DFT results

CsK₂I₃ (No. 164) was studied in DFT (PBEsol), where its mean electron effective mass equals 0.33 m_e.
Within TASK, H₄NiO₂I₂ (No. 53) (at a pressure of 2.5 GPa) (remark: doubtful) is found to have a refractive index at 193 nm of 2.190.